Computed values

the first intermediate in the aqueous cleavage of the Si-O bond of Si(OH)3-OH by water (helped by H2PO4⁻), 3 further explicit waters, etchant at 1 mol/L, associative path; at this point: adduct by ωB97M-V/SMD//B3LYP-D4 -> Si-O Wiberg bond order (bond to the leaving group) 0.70, IAO partial charge of the central Si 1.86 e, intrinsic atomic orbital (IAO) charge of the departing oxygen -0.92 e
the intermediate in the aqueous cleavage of the Si-O bond of Si(CH3)2(OH)-OSi(OH)3 (a cluster model of a low-k organosilicate) by OH⁻ with N(CH3)4⁺, 3 further explicit waters, etchant at 1 mol/L, its parts already together, associative path; at this point: adduct by ωB97M-V/SMD//B3LYP-D4 -> Si-O Wiberg bond order (bond to the leaving group) 0.66, IAO partial charge of the central Si 1.65 e, intrinsic atomic orbital (IAO) charge of the departing oxygen -1.01 e
second transition state in the aqueous cleavage of the Si-O bond of Si(OH)3-OCH3 (a cluster model of deposited SiO2) by H3PO4, 3 further explicit waters, etchant at 1 mol/L, associative path; at this point: H transfer by ωB97M-V/SMD//B3LYP-D4 -> Si-O Wiberg bond order (bond to the leaving group) 0.57, IAO partial charge of the central Si 1.87 e, intrinsic atomic orbital (IAO) charge of the departing oxygen -0.65 e
second transition state in the aqueous cleavage of the Si-O bond of Si(OH)2-O in the ring Si(OH)2O(SiH2O)2 (a cluster model of strained SiO2) by H2F3⁻, 3 further explicit waters, etchant at 1 mol/L, associative path; at this point: Si-O breaks and H transfer by ωB97M-V/SMD//B3LYP-D4 -> Si-O Wiberg bond order (bond to the leaving group) 0.28, IAO partial charge of the central Si 1.94 e, intrinsic atomic orbital (IAO) charge of the departing oxygen -0.94 e
second intermediate in the aqueous cleavage of the Si-O bond of Si(OH)2F-OH by H2F3⁻, 3 further explicit waters, etchant at 1 mol/L, associative path; at this point: adduct by ωB97M-V/SMD//B3LYP-D4 -> Si-O Wiberg bond order (bond to the leaving group) 0.42, IAO partial charge of the central Si 1.97 e, intrinsic atomic orbital (IAO) charge of the departing oxygen -0.73 e
third transition structure of acid hydrolysis by H3O⁺ of the Si-O bond of Si(OSiH3)2F-OSiH3 (SiO2 cluster model) in water, 3 further explicit waters, etchant at 1 mol/L, associative path; at this point: Si-O breaks by ωB97M-V/SMD//B3LYP-D4 -> Si-O Wiberg bond order (bond to the leaving group) 0.19, IAO partial charge of the central Si 1.97 e, intrinsic atomic orbital (IAO) charge of the departing oxygen -0.86 e
third intermediate along the hydrolysis pathway of SiO2 in water, modeled as Si-O bond cleavage in the Si(OH)2F-OSi(OH)3 cluster, 6 further explicit waters, in pure water, associative path; at this point: adduct by ωB97M-V/SMD//B3LYP-D4 -> Si-O Wiberg bond order (bond to the leaving group) 0.32, IAO partial charge of the central Si 1.93 e, intrinsic atomic orbital (IAO) charge of the departing oxygen -0.86 e
the third transition state in the aqueous cleavage of the Si-O bond of Si(OH)3-OH by water (helped by H2SO4), 3 further explicit waters, etchant at 1 mol/L, its parts already together, associative path; at this point: Si-O breaks by ωB97M-V/SMD//B3LYP-D4 -> Si-O Wiberg bond order (bond to the leaving group) 0.22, IAO partial charge of the central Si 1.91 e, intrinsic atomic orbital (IAO) charge of the departing oxygen -0.74 e